DFT results

Task: estimate the HSE06 result for triclinic RbVOBr3Cl (P1) (remark: doubtful).
Answer: mean electron effective mass 4.01 m_e

Task: estimate the MS0 result for trigonal KCu3SSe (P3m1).
Answer: mean electron effective mass 0.38 m_e